Simulation summary

formula  case  theory  remark  log10 of the reaction probability per collision from the gas (300 °C, if the layer doesn't block it)
the reaction Ir(EtCp)(cod)* → Ir(EtCp)* + cod* on Ir(211) precovered with 7.7 NH per nm²  1.82 nm² cell, cod: 1,5-cyclooctadiene  harmonic transition-state theory on RPBE//rev-vdW-DF2  the path may rise further; only an estimate, as no saddle converged; may be too fast, as any rise to the separated fragments isn't counted  -28.4